{"formula": "monoclinic HfO2", "sg": "P21/c", "case": "Lu on Hf's site next to W on Hf's site, charge 0, spin 1/2, about C1 symmetry, nucleus: Hf with 7 O at 2.04 to 2.23 Å, 3.41 Å from the atom with the most spin", "xc": "PBEsol on HSE06 geometries", "net spin on the atom (in its Voronoi cell) [electrons]": 0.008}